Task: estimate the r2SCAN meta-GGA result for monoclinic ordered W<sub>0.25</sub>Mo<sub>0.75</sub>N in C2/m.
Answer: shortest N nearest-neighbour distance 2.149 Å and longest N–X distance (X = first-shell neighbor) 2.224 Å

Task: estimate the DFT (PBEsol) result for trigonal Co<sub>5</sub>Ge in P-3m1.
Answer: net magnetic moment μ 1.14 μ_B/atom